[HSE06] CaZrO3(010) surface (Cmcm, No. 63), 20.7-Å-thick slab: surface formation energy = 1.6 J m⁻²
[r²SCAN] PtCo2Cu3 (Pm, No. 6): density of electronic states g(E) within roughly 0.4 eV on either side of the Fermi level = 0.602 states/eV per atom, spin polarisation near the Fermi level = -46.97 %, maximum site-projected spin moment = 1.980 Bohr magnetons